Calculations on gas-phase silyl group transfer between Al(CH$_{3}$)$_{2}$Cl and Si$_{2}$Cl$_{6}$ producing Al(SiCl$_{3}$)(CH$_{3}$)Cl and SiCl$_{3}$CH$_{3}$ with ωB97X-D3(BJ) yield a reaction entropy at 298 K and 1 bar of 13.8 J/(mol K) and a zero-point contribution to the reaction enthalpy of 3.7 kJ/mol.
Calculations on one impact of a neutral 50 eV Ar atom on α-cristobalite SiO$_{2}$(101) with 4.9 single silanols per nm², after adding 2.5 HF per nm² (normal incidence, aim point 0.1 Å from the highest-lying Si, line–atom distances 0.65 Å (F, 0.4 Å above top) and 0.10 Å (Si, 1.1 Å below top), 0 K slab) with RPBE on r²SCAN geometries (remark: not checked against measurements; a longer run might end differently; an atom too slow to escape was removed all the same; one trajectory, not a mean) yield a lasting energy change (of the relaxed slab and whatever left it, at rest, over the untouched slab and the free projectile) of 4.84 eV.
Calculations on the reaction C2H2(g) → C2H2* (addition to dangling bonds; one C atom bonds to each site) at two neighbouring rebonded atoms at a step's foot (bare Si and bare Si) on clean Si(001)-2×1 with rebonded SB steps (4.73 nm² cell) with transition-state theory on r²SCAN+rVV10 (remark: this method missed its lab check on barriers; a barrierless path may exist; a higher saddle may lie on the way; a lower path may exist; a structure isn't fully relaxed; the saddle may be that of another motion; the steps were kept buckled, though a level form with spins is lower in some methods; the surface has already gained unpaired spins) yield a log10 of the rate constant of crossing the barrier in s⁻¹ (from the adsorbed state, 400 °C) of -2.2, a log10 of the rate constant of crossing the barrier in s⁻¹ (from the adsorbed state, 600 °C) of 1.7, a log10 of the rate constant of crossing the barrier in s⁻¹ (from the adsorbed state, 800 °C) of 4.2 and a log10 of the rate constant of crossing the barrier in s⁻¹ (from the adsorbed state, 1000 °C) of 5.9.
With DD-PBE0 on HSE06 geometries, we obtain for Mn on Al's site in alpha-Al2O3 in R-3c (charge 0, spin 2, about C1 symmetry, nucleus: Mn with 6 O at 1.88 to 2.08 Å, part of the defect and with the most spin) a net spin on the atom (in its Voronoi cell) of 3.750 electrons.
With r²SCAN-D4/SMD//B3LYP-D4 with 12 explicit outer waters, we obtain for the aqueous equilibrium [Ce(H2O)8]³⁺ + C2H4NO2⁻ ⇌ [Ce(C2H4NO2)(H2O)6]²⁺ + 2 H2O (ligand, in any protonation state: acetohydroxamate) (remark: the same calculation in ωB97M-V/SMD missed its lab check; the method's mean absolute error on like measurements is 2.9 log units; Ce's f orbital was held fixed, which can move it by several kJ/mol) a log10 of the binding constant at 25 °C of 7.3.
Calculations on ScBr$_{3}$ + HN(CH$_{3}$)$_{2}$ → Sc(N(CH$_{3}$)$_{2}$)Br$_{2}$ + HBr (protonolysis, gas phase) with collision-limit rate theory on r²SCAN-D4//ωB97X-D3(BJ) (remark: the same calculation in ωB97M-V missed its lab check on rates; no saddle was found, and the real rate may be far lower; the pair may be trapped as a complex) yield a log10 of an upper bound on the rate constant in cm³ molecule⁻¹ s⁻¹ (100 °C, high-pressure limit) of -21.0, a log10 of an upper bound on the rate constant in cm³ molecule⁻¹ s⁻¹ (200 °C, high-pressure limit) of -18.7, a log10 of an upper bound on the rate constant in cm³ molecule⁻¹ s⁻¹ (300 °C, high-pressure limit) of -17.2 and a log10 of an upper bound on the rate constant in cm³ molecule⁻¹ s⁻¹ (400 °C, high-pressure limit) of -16.1.
With r²SCAN ΔSCF on r²SCAN+rVV10 geometries, we obtain for a Ta atom (bonded to 5 Cl, and to O of the surface) of intact adsorbed TaCl5 on monoclinic ZrO$_{2}$($\bar{1}$11) hydroxylated to 4.5 bridged OH groups/nm² (surface coverage 0.75 nm⁻²) (remark: its lab check passed, but had no case like this; its calibration, in a metal, may not carry over; a bond of the surface opens; less sure for a transition metal in a compound) a core-level Ta 4f7/2 binding energy (from the vacuum level of the adsorbate-free surface, calibrated to one measured line) of 31.27 eV.
With harmonic transition-state theory on r²SCAN+rVV10//rev-vdW-DF2, we obtain for the reaction Al(CH$_{3}$)$_{3}$* → Al(CH$_{3}$)$_{2}$* + CH$_{3}$* on Al/Co-terminated CoAl(110) precovered with 3.3 CH$_{2}$CHCH$_{2}$ per nm² (simulation cell of 0.91 nm² in the surface plane) (remark: the same calculation in rev-vdW-DF2 missed its lab check on clean surfaces' barriers; only an estimate, as no saddle converged; the slab's lower magnetic state isn't used; DFT didn't follow the whole path) a log10 of the forward rate constant in s⁻¹ (200 °C) of 6.2, a log10 of the forward rate constant in s⁻¹ (300 °C) of 7.2, a log10 of the forward rate constant in s⁻¹ (400 °C) of 8.0, a log10 of the backward rate constant in s⁻¹ (300 °C, per site at unit coverages) of -3.2 and a log10 of the reaction probability per collision from the gas (300 °C, if the layer doesn't block it) of -2.4.
Calculations on the reaction Si2Cl6* → SiCl2SiCl3* + Cl* on Co/Si-terminated CoSi(100) precovered with 3.4 CO per nm² (1.17 nm² cell) with r²SCAN+rVV10//rev-vdW-DF2 (remark: the same calculation in rev-vdW-DF2 missed its lab check on clean surfaces' barriers; any barrier to entering the layer is left out; the slab's lower magnetic state isn't used) yield an energy of the transition state relative to the gas-phase reactant of -1.08 eV.
With r2SCAN meta-GGA, we obtain for one extra Ag atom in phosphosilicate glass whose P:Si atomic ratio is 1:8 (charge state q = -1, lowest-energy site per supercell, averaged over supercells) (remark: this method missed its lab check; the glass is a bond-switching model) a distance from Ag to its nearest atom of 2.23 Å.
With r2SCAN meta-GGA, we obtain for an extra Ga atom in amorphous SiO2 of low density (mean over cells' lowest sites) (remark: not checked against measurements; the glass is a bond-switching model) a transition level above valence band (+1/0) of 4.65 eV.
Calculations on the 4-cation-layer rutile (P42/mnm) SnO$_{2}$(110) slab in vacuum (2×1 cell, 1 × (O → 2 Cl) on each face, 43 Å² cell) with r²SCAN+rVV10 (remark: not checked against measurements; the k-mesh can miss a band edge) yield an electron affinity (from the bulk band edge, mean of both faces) of 6.89 eV.
Calculations on the reaction Ir(C2H4)2(acac)* → Ir(C2H4)2* + acac* on Ir(211) precovered with 2.2 Si per nm² (1.82 nm² cell, acac: acetylacetonate) with optB88-vdW//rev-vdW-DF2 (remark: the same calculation in rev-vdW-DF2 missed its lab check on clean surfaces' barriers) yield an energy of the transition state relative to the gas-phase reactant of -3.04 eV.
With harmonic transition-state theory on optB88-vdW//rev-vdW-DF2, we obtain for the reaction Hf(HN(CH3)2)(N(CH3)2)Cp(NH)* → Hf(N(CH3)2)Cp(NH)* + HN(CH3)2* on Hf/N-terminated HfN(100) (remark: the same calculation in rev-vdW-DF2 missed its lab check on barriers) a log10 of the forward rate constant in s⁻¹ (200 °C) of 12.2, a log10 of the forward rate constant in s⁻¹ (300 °C) of 12.4, a log10 of the forward rate constant in s⁻¹ (400 °C) of 12.5 and a log10 of the backward rate constant in s⁻¹ (300 °C, per site at unit coverages) of 1.0.
With HISS, we obtain for the near-interface V_Ga-3H complex at Al$_{2}$O$_{3}$ on GaN(0001) (depth 0.8 Å in the GaN, Ga-polar (0001) face against Al$_{2}$O$_{3}$, interface 1) (remark: one site in one model; one charge is only metastable; includes a wider rearrangement of the stack; the same calculation in HSE06 missed its lab check) a transition level above valence band of GaN (+2/+1) of -0.07 eV.
Calculations on Co on Si's site in 3C-SiC in F-43m (net spin 3 μB at charge 0 and 4 μB at charge -1, in a metastable form at charge 0) with HISS (remark: the spin is unsure) yield a mass-weighted displacement ΔQ between the charge states (0/-1) of 0.78 amu^½ Å and a largest displacement of an atom between the charge states (0/-1) of 0.06 Å.
With transition-state theory on RPBE with PBEsol's prefactor, we obtain for a single Pt adatom at a close-packed step of V(110) (remark: the same calculation in r2SCAN+rVV10 missed its lab check on barriers; the program warned about an electronic state; the prefactor is assumed, and may be tenfold off) a rate per path of descending the step by exchange (25 °C) of 1.1e+06 s⁻¹, a rate per path of descending the step by exchange (100 °C) of 1.9e+07 s⁻¹, a rate per path of descending the step by exchange (250 °C) of 4.6e+08 s⁻¹ and a rate per path of descending the step by exchange (400 °C) of 2.7e+09 s⁻¹.
With rev-vdW-DF2, we obtain for the band of the C-C stretch of CH3 bonded to C (one mode per cell) at the reacting site before the step Et* + H* → C2H6 (earlier: C2H6 dissociates at a bond to H) on clean Mo(110) (lateral cell size 1.1 nm²) a mean length of the stretching bonds of 1.522 Å.
With HSE06 hybrid DFT, we obtain for N on O's site next to a vacancy of Zn in InGaZnO4 in P2/m (with its cations ordered, on the O site with 2 Ga + 2 Zn neighbours at a mean 2.03 Å, net spin 0 μB at charge -1 and 1 μB at charge -2, in a metastable form at charge -1) (remark: one charge is never the lowest (negative U); a lower electronic state was found; such values missed their lab check) a relaxation energy (charge -1, from the geometry of charge -2) of 0.69 eV, a Huang Rhys factor (charge -1, from the geometry of charge -2) of 18, an effective phonon energy (charge -1, along the -1/-2 configuration coordinate) of 29 meV, a relaxation energy (charge -2, from the geometry of charge -1) of 0.82 eV, a Huang Rhys factor (charge -2, from the geometry of charge -1) of 21 and an effective phonon energy (charge -2, along the -1/-2 configuration coordinate) of 32 meV.
With rev-vdW-DF2, we obtain for NiCl$_{2}$* → NiCl* + Cl* on δ-Ni$_{2}$Si(100) (b < a < c), Ni-terminated, 13.4 Si nm⁻² precoverage (simulation cell of 1.05 nm² in the surface plane) (remark: this method puts whole depositions too far uphill; the surface itself rearranges; it may split as it lands) a reaction energy (each species adsorbed separately) of -0.64 eV.
Calculations on Be on C's site in C in Fd-3m (charge 0, spin 1, about Cs symmetry, nucleus: C with 3 C at 1.50 to 1.52 Å and 1 Be at 1.61 Å, 2.74 Å from the atom with the most spin) with DD-PBE0 on HSE06 geometries yield an isotropic ¹³C hyperfine coupling a of 5.22 MHz, an axial ¹³C hyperfine coupling b (A∥ = a + 2b) of 4.31 MHz and a net spin on the atom (in its Voronoi cell) of 0.069 electrons.
With HSE06 on r²SCAN geometries, we obtain for an In atom (bonded to 6 O; 3.59 Å from the defect) at interstitial H (charge -1; as H on metal; nearest metals Zn at 1.6 Å, In at 1.9 Å, Zn at 2.4 Å, Zn at 3.1 Å and Zn at 3.4 Å) in a-InZnO (In:Zn = 1:3) (remark: such values missed their lab check, which had only other elements; a learned potential made the glass; usually not the lowest form at this charge) a quadrupole coupling C_Q of ¹¹⁵In of 83 MHz.
With DD-PBE0, we obtain for interstitial F in amorphous In-Ga-Zn oxide (In:Ga:Zn = 1:3:6) (mean over sites) (remark: a learned potential made the glass; not checked against measurements; a lower hop is often missed; one hop doesn't show how mobile it is) a lowest single-hop barrier (charge -1, F moves to another place) of 0.85 eV.
Calculations on the aqueous cleavage of the Ti-N bond of Ti(OH)3-NH2 (a cluster model of the oxidised surface of a nitride of Ti) by H3PO4 (3 further explicit waters, etchant at 1 mol/L, a path on which the metal first binds the new group) with ωB97M-V/C-PCM//B3LYP-D4 (remark: this method missed its lab check; the change with temperature is unreliable; the metal has fewer neighbors than in many solids, so may react far more easily than its film; the metal may hold too few waters; ωB97M-V's barriers on metals are below measured ones) yield a log10 of the Eyring rate per bond in s⁻¹ (80 °C, 1 mol/L of etchant) of 5.5 and a log10 of the Eyring rate per bond in s⁻¹ (160 °C, 1 mol/L of etchant) of 7.1.
With r²SCAN with HSE06 band edges, we obtain for substitutional rhenium on the yttrium site (Re$_{Y}$) in YAG (Y$_{3}$Al$_{5}$O$_{12}$) a lowest stable charge of -2 e.
With r2SCAN meta-GGA, we obtain for silver at the coincidence-lattice interface between Mo(110) and bcc Ta(110) (solute on the most open Mo site, 0.63 nm² per solute atom, 9:8 surface-cell match, 19.5° rotation, Ta strain 1.1% and 1.1%) (remark: not checked against measurements; an idealized interface, with no sites tried inside the Ta; an atom of the conductor has entered the other material) a segregation energy from a substitutional site in bulk Mo (negative if bound) of -0.60 eV.
Calculations on substitutional gold on the aluminum site (Au$_{Al}$) in AlN (charge -2, atom: Al with 4 N at 1.81 to 1.91 Å, 3.1 Å from the defect) with HSE06 ΔSCF on r²SCAN geometries (remark: such values missed their lab check, which had only other elements) yield a core-level Al 2p binding-energy shift (relative to the perfect crystal) of -1.18 eV.
Calculations on ABC-type thermal ALD of Cu on Cu(111) (A = Cu(acac)2, B = HI, C = H$_{2}$) (doses: 10 Pa for 2 s then 100 Pa for 10 s then 100 Pa for 10 s, with 5 s purges, acac: acetylacetonate) with a mean-field microkinetic model on optB88-vdW//rev-vdW-DF2 (worse than guessing on published processes) (remark: this model missed its lab check; the precursor already loosens a ligand as it lands; the model has no sink for the precursor's carbon, so any that stays limits growth; self-limited growth) yield a net Cu growth per cycle (100 °C) of 0.77 atoms/nm², a net Cu growth per cycle (300 °C) of 4.7 atoms/nm² and a net Cu growth per cycle (400 °C) of 5.5 atoms/nm².
With RPBE, we obtain for magnesium at the coincidence-lattice interface of molybdenum (110) with the nitrogen-terminated (111) face of TiN (area per solute 0.98 nm², supercell with 14:13 surface cells, rotation angle 0.8°, in-plane strains in TiN of 0.2% and -2.7%) (remark: the same calculation in r2SCAN missed its lab check; an idealized interface, with no sites tried inside the TiN; the fracture surfaces are metastable) a Rice-Wang change in the work of separation per solute atom (negative if embrittling) (solute on the TiN fracture surface) of -2.26 eV.
Calculations on an O atom (bonded to 2 In and 1 Ga; 2.80 Å from the defect) at an O vacancy holding one H (charge +1; as H on metal; the missing O was bonded to 3 Ga; nearest metals Ga at 1.6 Å, Ga at 2.8 Å, Ga at 2.9 Å, In at 3.1 Å and Ga at 3.5 Å) in a-InGaO (In:Ga = 1:2) with HSE06 on r²SCAN geometries (remark: such values missed their lab check; a learned potential made the glass; the sign means little, as η is near 1) yield a quadrupole coupling C_Q of ¹⁷O of -4.17 MHz.
With rev-vdW-DF2, we obtain for the band of the bend of OH bonded to two Hf (the 3rd highest in wavenumber of 6 such; one mode per cell) at the reacting site after the step O-H* + TaCl5 → O-TaCl4* + HCl on OH-covered monoclinic HfO$_{2}$($\bar{1}$11) (2.3 terminal OH nm⁻², 2.3 bridging OH nm⁻²) (lateral cell size 1.3 nm²) (remark: such values missed their lab check in r2SCAN+rVV10; the product may have lower forms) a harmonic wavenumber of 937 cm-1.
With B3LYP-D4/C-PCM, we obtain for the third transition state in the aqueous cleavage of the Si-O bond of Si(CH3)(OH)2-OSiH3 (a cluster model of a low-k organosilicate) by water (2 further explicit waters, in pure water, associative path; at this point: Si-O breaks and 3 H transfers) a Si-O distance (bond to the leaving group) of 1.842 Å and a magnitude of the imaginary frequency of 594 cm-1.